gaseous BiH3 by PBE0-D3(BJ) => Bi-H bond distance, center to ligand 1.785 Å, intrinsic atomic orbital charge on the central Bi 0.28 e, Bader charge of the central Bi atom 0.84 e